DFT results

Compound; Symmetry; Functional; Width of hyperbolic range [eV]; Mean interband ε2 from 800 to 2500 nm
BaMg3Au2; P6/mmm, hexagonal; r2SCAN; 0.00; 50